Simulation summary

1. Au3Cu (space group I4/mmm), +2.4% biaxial strain in the (100) plane, other dimensions held: EAM (force field) lowest Γ-point phonon frequency excluding acoustic modes (imaginary reported as negative) 72.41 cm-1
2. AuI4K5 (space group I4/mmm, #139): r2SCAN+D3(BJ) lowest Γ-point phonon frequency excluding acoustic modes (imaginary reported as negative) 15.84 cm-1, relative permittivity εr (electronic contribution, averaged over directions) 2.965, static refractive index n(0) averaged over directions 1.722, refractive index difference ne − no -0.008
3. α-PbO (space group P4/nmm), +1.5% biaxial strain in the (110) plane: optB88-vdW lowest Γ-point phonon frequency excluding acoustic modes (imaginary reported as negative) 79.18 cm-1
4. Au7Cu (space group Fm-3m): GGA-PBEsol lowest Γ-point phonon frequency excluding acoustic modes (imaginary reported as negative) 40.04 cm-1
5. CdZn3Se4 (space group P-4m2), -0.75% biaxial strain in the (110) plane: r²SCAN lowest Γ-point phonon frequency excluding acoustic modes (imaginary reported as negative) 44.30 cm-1
6. stannite Cu2ZnGeS4 (space group I-42m), +1.6% uniaxial strain along [001]: r²SCAN lowest Γ-point phonon frequency excluding acoustic modes (imaginary reported as negative) 83.19 cm-1
7. AsRbSr (space group P4/nmm, #129): r²SCAN lowest Γ-point phonon frequency excluding acoustic modes (imaginary reported as negative) 28.18 cm-1
8. As3Nb3PSb2Ta3 (space group C2, #5), -2.25% biaxial strain in (001), no Poisson relaxation: PET-MAD-S 1.6+D3(BJ) (machine-learned potential) lowest Γ-point phonon frequency excluding acoustic modes (imaginary reported as negative) 86.53 cm-1